DFT-PBEsol gives tetragonal BeHgS₂ (#115) (remark: doubtful) a total (electronic + ionic) dielectric constant of 15.5.
DFT (LDA) gives NaCl-type calcium selenide (biaxial ε∥ = +1.2%, (001) plane) a calculated energy band gap of 1.83 eV. As measured, unstrained CaSe (NaCl type, Fm-3m) has a band gap of 3.85 eV (single crystal, 2 K, indirect, X conduction band to Gamma valence band).
DFT (LDA) gives tetragonal MgZn₂O₃ (#119) (biaxial ε∥ = -1%, (100) plane) a ΔE vs. the undeformed cell of 1.652 meV/atom and a mean biaxial stress (tension positive) of -2.259 GPa.
DFT-PBEsol gives L12 MgAg3 (Pm-3m) (-1.6% biaxial strain in the (001) plane) (remark: doubtful) a ΔE vs. the undeformed cell of 1.535 meV/atom.